| compound | symmetry | system | theory | remark | result |
|---|---|---|---|---|---|
| RhCl(CO)2* → Rh(CO)2* + Cl* on Al/Rh-terminated RhAl(110) with 3.0 preadsorbed CH3CH(CH2)CH3 per nm² | - | cell cross-section 1.01 nm^2 | r2SCAN+rVV10//rev-vdW-DF2 | the same calculation in rev-vdW-DF2 missed its lab check on clean surfaces' barriers | activation energy (Ea) relative to the adsorbed reactant state 0.24 eV; apparent activation barrier, referenced to the gas-phase reactant -3.46 eV |
| single F atom on a freestanding 1H-MoS2 monolayer with one S vacancy in the top surface | - | at the saddle point for passage through the sheet | r2SCAN+rVV10 | bonds of the sheet break open; within the noise | harmonic vib. freq. of the guest (3rd highest, fixed host) 87 cm⁻¹ |
| amorphous In-Ga-O with In:Ga = 1:2 | - | Ga atom (bonded to 4 O; 3.13 Å from the defect) at an O vacancy holding two H (charge 0; as two H on metals; the missing O was bonded to 1 In and 2 Ga; nearest metals Ga at 2.0 Å, Ga at 2.2 Å, In at 2.3 Å, Ga at 2.8 Å and Ga at 3.5 Å) | r2SCAN | not checked against measurements; a learned potential made the glass; with the core hole its sign may differ | initial-state Ga 1s core-level binding energy shift relative to the Ga average in the defect-free film -0.24 eV; Ga 1s binding energy shift in the initial-state approximation, relative to the same atom without the defect 0.01 eV |
| orthorhombic TiSi2 (titanium silicide) | #63 | Mn(Si) center, most stable of the symmetry-inequivalent sites, chemical-potential limits from the pure elements or the onset of spontaneous vacancies, other compounds neglected | RPBE on r2SCAN geometries | not checked against measurements | dissolution energy of Mn from bulk Mn (Ti-rich) -0.24 eV; dissolution energy of Mn from bulk Mn (Si-rich) 0.45 eV |
| amorphous In-Ga-O with In:Ga = 1:5 | - | O atom (neighbours Ga at 1.86 Å (which has 4 O), Ga at 1.91 Å (4 O), Ga at 2.03 Å (4 O); 1.69 Å from the defect) at an O vacancy (charge +2; the missing O was bonded to 3 Ga; nearest metals Ga at 2.2 Å, Ga at 2.3 Å, Ga at 2.3 Å, Ga at 3.4 Å and In at 3.4 Å), 1 eV broadening, energies calibrated against the measured ZnO peak | LAK with a full core hole on r2SCAN geometries | such values missed their lab check; a learned potential made the glass | O K-edge XANES onset energy at σ = 0.25 Mb 532.68 eV; O K-edge XAS centroid (528–548 eV) 538.53 eV; O K-edge XAS peak position (1st of 2 peaks) 533.8 eV; O K-edge XAS peak position (peak 2 of 2) 545.3 eV |
| clean Ge(100)-p(2×2) surface with asymmetric dimers | - | surface Ge atom (bonded to 3 Ge, and to Mg of the adsorbate; 0.3 Å below the adsorbate-free surface's top heavy atom) beside intact adsorbed MgCp2, coverage 0.78 × 10¹⁴ cm⁻² | PBEsol ΔSCF on r2SCAN+rVV10 geometries | its lab check passed, but had no case like this; partly dissociated, with a bond stretched by over 18%; a 3p hole stands in for the 3d one | BE(Ge 3d5/2) relative to E_vac of the surface prior to adsorption (single-line experimental calibration) 33.43 eV; Ge 3d5/2 core-level shift with respect to the substrate line -0.39 eV |
| InF3(01-12) | - | ligand transfer F* + B(CH3)3 → CH3* + BF(CH3)2, which hands CH3 to a top In atom (originally bonded to 6 F), 1.17 nm^2 surface supercell | rev-vdW-DF2//r2SCAN+rVV10 | not checked against measurements | adsorption energy before reaction (negative if bound) -0.34 eV; reaction energy from the separated reactants to the separated products -0.23 eV; ΔE_rxn (separated reactants → adsorbed products, before desorption) -0.81 eV; E_des of the gaseous product 0.58 eV |
| monoclinic HfO2 | #14 | Ta(Hf)-In(Hf) complex, charge state 0 | r2SCAN | - | Hf Bader charge (one atom, 4.5 Å from the defect center) 2.65 e |